Simulation summary

compound  case  theory  remark  oxygen-hydrogen bond length, charge state +2 [Å]  harmonic O-H stretch frequency at charge +2 [cm⁻¹]  O-H stretching-mode wavenumber including anharmonicity, charge state +2 [cm⁻¹]  harmonic O-D stretching-mode wavenumber in the +2 charge state [cm⁻¹]  O-D local vibrational mode (LVM) frequency with anharmonic correction, charge state +2 [cm⁻¹]
Sn on In's site with added H near the interface of amorphous HfO2 on amorphous In3GaZn2O8  3.1 Å into the amorphous In3GaZn2O8 from interface 1  r2SCAN meta-GGA  one site in one model; this method missed its lab check  0.981  3447  3192  2509  2375